Calculated properties

| Crystal | Symmetry | System | Theory | Remark | Result |
|---|---|---|---|---|---|
| the aqueous cleavage of the Al-N bond of Al(OH)2(H2O)-NHAl(OH)2(H2O) (a cluster model of AlN) by HCl | - | 3 further explicit waters, etchant at 1 mol/L, its parts already together, direct path with no adduct | DLPNO-CCSD(T)/CBS//B3LYP-D4 plus ωB97M-V/SMD solvation | this method missed its lab check; includes the metal's uptake of water; the metal may hold too few waters; forms with a further bridge, which can be much lower, were left out | ΔGRC relative to isolated reactants (T = 25 °C) -48.0 kJ mol⁻¹; free-energy barrier from the separated reactants for Al–Cl bond formation and Al–N bond cleavage at 25 °C 14.0 kJ mol⁻¹; ΔGPC relative to isolated reactants (T = 25 °C) -84.2 kJ mol⁻¹ |
| HfZrO4 | P-1 | Re on Hf's site, an ordered alloy | HSE06 | - | luminescence band width at 300 K for capture of a hole by the defect with charge 0 0.74 eV |
| cubic Sc2O3 | - | hydrogen–hydrogen complex (H_i–H_i), charge 0, atom: O with 4 Sc at 2.07 to 2.17 Å, 2.2 Å from the defect | HSE06 ΔSCF on r2SCAN geometries | such values missed their lab check | O 1s core-level shift relative to the perfect crystal -0.09 eV |
| Ta-doped HfS2 (P3̅m1), 4.17% Ta_Hf, 6.2×10²⁰ cm⁻³ | - | bulk layered crystal, periodic array of neutral dopants, at the undoped r2SCAN+rVV10 lattice, site symmetry -3m, no spin-orbit coupling | TASK on r2SCAN+rVV10 geometries | not checked against measurements; another form is close in energy, and other methods may prefer it | Ta-projected weight of the conduction-band edge 14 %; minority-spin CBM minus majority-spin CBM 0.063 eV |
| CdTe | F-43m | in biaxial tension in (100), equal strains in the plane, free along its normal | HSE06 on r2SCAN geometries | past the first instability in r2SCAN; on a coarse k-mesh that may miss the band edges | energy gap Eg at the strain of maximum r2SCAN stress 0.00 eV |
| amorphous ternary oxide containing indium and zinc in a mole ratio of 1 to 5 | - | O atom (neighbours Zn at 1.97 Å (which has 4 O), Zn at 1.98 Å (4 O), Zn at 1.99 Å (4 O), In at 2.10 Å (5 O); 3.58 Å from the defect) at an O vacancy (charge +2; the missing O was bonded to 1 In and 2 Zn; nearest metals In at 2.1 Å, Zn at 2.3 Å, Zn at 2.4 Å, Zn at 3.1 Å and Zn at 3.1 Å), 1 eV broadening, energy scale calibrated to ZnO's measured peak | r2SCAN with a full core hole | such values missed their lab check; a learned potential made the glass | oxygen K-edge XAS onset (0.25 Mb cross-section threshold) 531.94 eV; normalized first moment of the O K-edge XAS spectrum over 528–548 eV 538.68 eV; location of the 1st of 2 maxima in the O K-edge absorption cross-section 534.1 eV; O K-edge XAS peak position (peak 2 of 2) 537.8 eV |
| amorphous hydrogenated silicon carbide (a-SiC:H) containing 42 at.% hydrogen (Si40C44H60 model) | - | reaction Si-C + HBr → Si-Br + H-C of one molecule with one Si-C bond, at one 1.88 Å bond picked as typical, with the attacked Si bonded to 4 C, and the leaving C to 2 H and 2 Si at angles of 107°, 108° and 111° to the bond | transition-state theory on r2SCAN+rVV10 | not checked against measurements; the glass is a bond-switching model; a higher saddle may lie on the way; no tunnelling or back reaction | log10(A/s⁻¹) at 25 °C (ZPE term included in A) 10.9; log10 of the rate constant in s⁻¹ from the pre-reaction complex at 400 °C -5.6; log10 of the rate in s⁻¹, normalized per bond, at the equilibrium gas loading for 1 bar and 400 °C -11.0; log10(A/s⁻¹) at 400 °C (ZPE term included in A) 11.9; log10 of the rate constant in s⁻¹ from the pre-reaction complex at 900 °C 2.1; log10 of the rate in s⁻¹, normalized per bond, at the equilibrium gas loading for 1 bar and 900 °C -4.0 |
| amorphous GeS2 network | - | reaction S-S + CH3OH → S-OCH3 + H-S of one molecule with one S-S bond, at the bond with the lowest transition state found | r2SCAN on r2SCAN+rVV10 geometries | barely checked against measurements; a learned potential made the glass; probably about 0.2 eV too low, to judge by coupled cluster on molecules; a higher saddle may lie on the way | ΔE‡ relative to the molecule's lowest minimum beside the bond 2.35 eV |
| gas-phase dissociative ionization e⁻ + SbH2(NHtBu) → SbH(NHtBu)⁺ + H + 2 e⁻ | - | - | CCSD(T)//ωB97X-D3(BJ) | not checked against measurements | thermochemical threshold at 0 K 9.30 eV |
| an O vacancy near the interface of amorphous SiO2 on rutile SnO2(101) | - | 1.9 Å into the rutile SnO2 from interface 1, total charge 0, reaction: the O vacancy + H2 → 2 H on its cations | RPBE + transition-state theory with a kT/h prefactor | one path at one site in one model; the H2 is bound to the site; not checked against measurements | log10 of the forward rate constant (s⁻¹) from the ZPE-corrected barrier at 125 °C 10.8; log10 of the forward rate constant (s⁻¹) from the ZPE-corrected barrier at 400 °C 11.9; log10 kr (s⁻¹, ZPE-corrected, T = 125 °C) -2.7; log10 kr (s⁻¹, ZPE-corrected, T = 400 °C) 3.9 |
| wurtzite BeO | - | gold at the beryllium position, with the pure elements as reservoirs | HSE06 | not checked against measurements | defect formation energy at mid-gap 9.64 eV; equilibrium charge state for a mid-gap Fermi level -1 e; formation energy (charge +2, Fermi level at VBM) 7.71 eV; formation energy (charge +1, Fermi level at VBM) 8.51 eV; formation energy (charge 0, Fermi level at VBM) 11.05 eV; formation energy (charge -1, Fermi level at VBM) 14.43 eV |
| In-Ga-Zn oxide (amorphous, 10:1:1 metal atomic ratio) | - | O atom (of a hydroxyl; neighbours Ga at 1.86 Å (which has 5 O), In at 2.24 Å (6 O); H at 0.996 Å; 1.0 Å from the defect) at interstitial H (charge +1; as a hydroxyl; nearest metals Ga at 2.4 Å, In at 2.6 Å, In at 2.8 Å, In at 2.9 Å and Zn at 3.2 Å) | HSE06 on r2SCAN geometries | such values missed their lab check; a learned potential made the glass; includes a lasting rearrangement of the glass | ¹⁷O quadrupole coupling constant (C_Q) -4.95 MHz; asymmetry parameter of the nuclear quadrupole interaction 0.85 |
| carbon at the Σ17 (530)[001] symmetric tilt boundary of bcc W | - | one solute atom per 0.88 nm² | RPBE | the same calculation in r2SCAN missed its lab check | energy change on moving the solute from an interstitial site in bulk W to the most stable segregation site -2.51 eV |
| antipolar Pbca HfO2 (201) slab in vacuum (8 cation layers) | - | indexed on a 10.0 × 5.2 × 5.0 Å cell, with 3 H2O taken up on each face per 74 Å² cell | r2SCAN+rVV10 | not checked against measurements | surface stress σs parallel to the 5.21 Å side of the cell (+ tensile, − compressive) -1.04 N/m; surface stress perpendicular to the 5.21 Å cell edge (tensile positive) 1.34 N/m; absolute in-plane shear surface stress parallel to the 5.21 Å cell edge 0.05 N/m |
| reaction Al(N(CH3)2)* → Al* + N(CH3)2* on Al/Rh-terminated RhAl(110) precovered with 15.8 Al per nm² | - | 1.01 nm² cell | r2SCAN+rVV10//rev-vdW-DF2 | this method puts whole depositions too far uphill; the surface itself rearranges | reaction energy relative to isolated adsorbed species, without coadsorbate interactions 0.53 eV |
| thermal ALD of iridium on (211)-oriented iridium by sequential exposure to Ir(C2H4)2(acetylacetonate) and H2 | - | doses: 10 Pa for 2 s then 100 Pa for 10 s, with 5 s purges, acac: acetylacetonate | a mean-field microkinetic model on optB88-vdW//rev-vdW-DF2 (worse than guessing on published processes) | this model missed its lab check; every site acts as a step edge in the model; the model has no sink for the precursor's carbon, so any that stays limits growth; no sign that the precursor is stable | T_max of the ALD window (temperature scan from 50 to 400 °C) 400 °C |